crystal  case  functional  remark  result
amorphous indium-zinc oxide (1:3 In:Zn)  Zn atom (neighbours O at 1.94, 1.98 and 1.99 Å; H at 1.64 Å; nearest metal Zn at 2.80 Å; 1.64 Å from the defect) at an O vacancy holding one H (charge -1; as H on metal; the missing O was bonded to 1 In and 3 Zn; nearest metals Zn at 1.9 Å, Zn at 2.0 Å, Zn at 2.1 Å, In at 2.2 Å and Zn at 3.1 Å)  LAK on r2SCAN geometries  such values missed their lab check; a learned potential made the glass; it may ionize in a larger cell; metals trap two of the electrons, and in HSE06 such forms are almost never as stable as charge +1  quadrupole coupling C_Q of ⁶⁷Zn -15.8 MHz; field-gradient asymmetry η 0.17
amorphous gallium-zinc oxide (1:5 Ga:Zn)  Zn atom (bonded to 4 O at 1.92 to 2.07 Å) (the lower in coupling of 2 such), defect-free, quenched sample 5  r2SCAN with semicore states  such values missed their lab check; a learned potential made the glass  quadrupole coupling C_Q of ⁶⁷Zn 18.1 MHz
amorphous gallium-zinc oxide (1:1 Ga:Zn)  Zn atom (with a share of the trapped electrons; neighbours O at 1.96, 2.01 and 2.21 Å; nearest metal Ga at 2.38 Å; 1.82 Å from the defect) at an O vacancy with one H 4.0 Å away (charge -1; as H on metal; the missing O was bonded to 2 Ga and 2 Zn; the metals nearest to the vacant site are Ga at 1.3 Å, Zn at 1.8 Å, Zn at 2.1 Å, Zn at 3.2 Å and Zn at 3.4 Å)  HSE06 on r2SCAN geometries  such values missed their lab check; a learned potential made the glass; metals trap two of the electrons  quadrupole coupling C_Q of ⁶⁷Zn 22.2 MHz; field-gradient asymmetry η 0.74
amorphous gallium-zinc oxide (2:1 Ga:Zn)  Zn atom (bonded to 4 O; to 3 O without the defect; 3.71 Å from the defect) at an O vacancy (charge 0; the missing O was bonded to 2 Ga and 1 Zn; nearest metals Ga at 1.6 Å, Zn at 1.8 Å, Ga at 2.3 Å, Ga at 2.5 Å and Zn at 3.4 Å)  HSE06 on r2SCAN geometries  such values missed their lab check; a learned potential made the glass  quadrupole coupling C_Q of ⁶⁷Zn 31.2 MHz
amorphous 2:1:3 indium-gallium-zinc oxide  Zn atom (neighbours O at 1.94, 2.01 and 2.03 Å; H at 1.55 Å; nearest metal In at 2.91 Å; 1.55 Å from the defect) at interstitial H (charge -1; as H on metal; nearest metals Zn at 1.5 Å, Zn at 1.8 Å, Zn at 1.9 Å, Zn at 2.9 Å and Zn at 3.4 Å)  HSE06 on r2SCAN geometries  such values missed their lab check; a learned potential made the glass; usually not the lowest form at this charge; includes a lasting rearrangement of the glass  quadrupole coupling C_Q of ⁶⁷Zn 21.8 MHz; field-gradient asymmetry η 0.77
amorphous 1:3:6 indium-gallium-zinc oxide  Zn atom (bonded to 4 O; 3.68 Å from the defect) at an O vacancy (charge 0; the missing O was bonded to 2 Ga and 1 Zn; nearest metals Ga at 1.0 Å, Ga at 2.0 Å, Zn at 2.4 Å, Zn at 3.1 Å and Zn at 3.6 Å)  HSE06 on r2SCAN geometries  such values missed their lab check; a learned potential made the glass  quadrupole coupling C_Q of ⁶⁷Zn -36.6 MHz
amorphous gallium-zinc oxide (1:2 Ga:Zn)  Zn atom (bonded to 4 O at 1.93 to 2.00 Å), defect-free, quenched sample 5  r2SCAN with semicore states  such values missed their lab check; a learned potential made the glass  quadrupole coupling C_Q of ⁶⁷Zn -11.6 MHz
amorphous In-Zn oxide (In:Zn = 1:5)  Zn atom (bonded to 4 O; 3.67 Å from the defect) at an O vacancy holding one H (charge +1; as H on metal; the missing O was bonded to 1 In and 3 Zn; nearest metals In at 2.0 Å, Zn at 2.1 Å, Zn at 2.3 Å, Zn at 3.1 Å and Zn at 3.2 Å)  HSE06 on r2SCAN geometries  such values missed their lab check; a learned potential made the glass  quadrupole coupling C_Q of ⁶⁷Zn 15.9 MHz
amorphous In-Zn oxide (In:Zn = 1:2)  Zn atom (bonded to 5 O at 1.96 to 2.49 Å), defect-free, quenched sample 3  r2SCAN with semicore states  such values missed their lab check; a learned potential made the glass  quadrupole coupling C_Q of ⁶⁷Zn -11.9 MHz
amorphous 1:1:2 indium-gallium-zinc oxide  Zn atom (bonded to 4 O; 1.93 Å from the defect) at an O vacancy (charge 0; the missing O was bonded to 1 In and 2 Zn; nearest metals Zn at 1.9 Å, Zn at 2.0 Å, Ga at 2.7 Å, In at 2.7 Å and Zn at 3.5 Å)  LAK on r2SCAN geometries  such values missed their lab check; a learned potential made the glass  quadrupole coupling C_Q of ⁶⁷Zn 24.9 MHz
amorphous 5:1:6 indium-gallium-zinc oxide  Zn atom (bonded to 4 O at 1.95 to 1.98 Å), defect-free, quenched sample 6  r2SCAN with semicore states  such values missed their lab check; a learned potential made the glass  quadrupole coupling C_Q of ⁶⁷Zn -7.7 MHz
amorphous 1:1:4 indium-gallium-zinc oxide  Zn atom (bonded to 4 O; 3.16 Å from the defect) at interstitial H (charge +1; as a hydroxyl; nearest metals Zn at 2.4 Å, Zn at 2.4 Å, Zn at 2.5 Å, Zn at 2.7 Å and In at 2.7 Å)  DFT (r2SCAN)  such values missed their lab check; a learned potential made the glass  quadrupole coupling C_Q of ⁶⁷Zn -25.3 MHz; field-gradient asymmetry η 0.70